Computed values

Compound & Space group & Case & Method & Result \\
\hline
LaNi$_2$Cd$_4$ & P4$_2$/mnm, #136 & - & GGA-PBE & maximum atom-resolved spin moment 0.000 μ_B \\
WNbS$_3$Te & P3m1, #156 & +2.4% biaxial strain in the (0001) plane, other dimensions held & PBE+D3(BJ) & electronic DOS in a window of about ±0.2 eV centered on the Fermi energy 0.814 states/eV per atom; energy relative to the unstrained structure 4.920 meV/atom; mean in-plane normal stress in the tension-positive convention 1.581 GPa \\
In$_2$Ga$_2$AlSb$_5$ & Imm2, #44 & - & GGA-PBE & longest Al bond length in the first coordination shell 2.711 Å \\
PtCu$_3$Al$_8$ & C222, #21 & -1% biaxial strain in the (100) plane & RPBE & electronic DOS in a window of about ±0.4 eV centered on the Fermi energy 0.381 states/eV per atom \\